Simulation summary

When defect chalcopyrite CdGa2Te4 (I-4) is calculated with derived from HSE06, and from the study of doping limits (r²SCAN+rVV10, against HSE06's band edges), the energy difference between the n-type and p-type doping limits is 1.06 eV.